Calculated properties

Hf3NiGa2Al3 (P-62m)
functional: DFT (r2SCAN)
remark: metallic, and in good metals electrons carry most of the heat
Pugh's ductility index (B/G): 1.60
vl: 5.24 km/s
sound velocity vT (shear mode): 3.06 km/s
mean sound velocity vm: 3.39 km/s
Debye temperature TD: 397 K
glass limit of κ_lat: 0.98 W m⁻¹ K⁻¹

monoclinic Al4FeLa (P21/m, monoclinic)
functional: DFT (r2SCAN)
net magnetic moment μ: 0.00 μ_B/atom

monoclinic CaCrNbO6Sr (Pc, monoclinic)
functional: r²SCAN+U
Néel temperature TN: 16 K
TMF: 33 K
paramagnetic Curie temperature θp: -102 K
magnon band width: 7.8 meV
max. magnon speed: 4.3 km/s
minimum spin-wave velocity: 2.8 km/s

orthorhombic Al4CuZr2 (Cmcm, orthorhombic)
functional: DFT (r2SCAN)
perceptual lightness L*: 77
CIELAB red-green coordinate a*: -2
CIELAB b*: 3
chroma in the CIE L*a*b* colour space: 4

monoclinic Al3Ga7 (C2/m, monoclinic)
functional: DFT (r2SCAN)
ε1 at 633 nm: -62
dielectric loss factor ε″ at 633 nm wavelength: 18

Li2CePaTe4 (P2/m)
functional: r²SCAN+rVV10
DOS at the Fermi level: 0.37 per eV per atom

triclinic CuNi2O8P2 (P-1, triclinic)
functional: r²SCAN+U
mean atomic volume: 10.9 A^3/atom

tetragonal As2MnPd7 (I4/mmm, tetragonal)
functional: DFT (r2SCAN)
elastic constant C11: 203 GPa
elastic constant C12: 131 GPa
elastic constant C13: 133 GPa
elastic constant C33: 193 GPa
elastic constant C44: 59.1 GPa
elastic constant C66: 56.5 GPa

tetragonal CaSn9Y2 (P4/mmm, tetragonal)
functional: DFT (r2SCAN)
DOS at the Fermi level: 0.54 per eV per atom

tetragonal Al2EuPdPt (P4/nmm, tetragonal)
functional: DFT (r2SCAN)
net magnetic moment μ: 0.00 μ_B/atom

rhombohedral Ba4La2Nb2O18Ti3 (R-3m, rhombohedral)
functional: DFT (r2SCAN)
E_above_hull: 22 meV atom⁻¹
crystal binding energy relative to isolated atoms: 6.63 eV atom⁻¹
density ρ: 6.22 g/cm³

monoclinic CoO7P2Pd (C2, monoclinic)
functional: r²SCAN+U
mean Co spin moment together with the spin it induces in its surroundings: 3 Bohr magnetons